Computed values

compound	space group	case	functional	result
ordered NiGe₀.₅Si₀.₅	Pmn2₁	+3% biaxial strain in the (001) plane, other dimensions held	PET-MAD-S 1.6 (machine-learned potential)	energy relative to the unstrained structure 23.00 meV/atom; mean biaxial stress (tension positive) 9.119 GPa
Bi₂Cd₂Te₅	P3̄m1	+1.5% uniaxial strain along [1-100], other dimensions held	rev-vdW-DF2	energy relative to the unstrained structure 0.965 meV/atom; uniaxial stress (+ tensile, − compressive) 0.705 GPa
ordered Rb₀.₇₅Cs₀.₂₅Cl₀.₇₅I₀.₂₅	Pm3̄m	+2% uniaxial strain along [110], other dimensions held	SevenNet-l3i5 (machine-learned potential)	energy relative to the unstrained structure 0.829 meV/atom; uniaxial stress (+ tensile, − compressive) 0.305 GPa
ordered HfSn₀.₅Ge₀.₅O₄	Immm	-0.5% biaxial strain in the (100) plane	GGA-PBE	energy relative to the unstrained structure 0.625 meV/atom; mean biaxial stress (tension positive) -1.660 GPa
SiGe	Imm2	+1.6% uniaxial strain along [100], other dimensions held	GGA-PBEsol	energy relative to the unstrained structure 2.608 meV/atom; uniaxial stress (+ tensile, − compressive) 2.541 GPa
C15 Ni₂La	-	-0.5% biaxial strain in the (110) plane	PET-OMat-S (machine-learned potential)	energy relative to the unstrained structure 0.302 meV/atom; mean biaxial stress (tension positive) -0.595 GPa
MoHfNa₂O₆	R3	+1% uniaxial strain along [1-100]	GGA-PBEsol	energy relative to the unstrained structure 0.623 meV/atom; uniaxial stress (+ tensile, − compressive) 1.914 GPa
ordered W₀.₅Mo₀.₅S₁.₅Se₀.₅	P3m1	-1.6% biaxial strain in the (0001) plane	PBE+D3(BJ)	energy relative to the unstrained structure 8.409 meV/atom; mean biaxial stress (tension positive) -4.674 GPa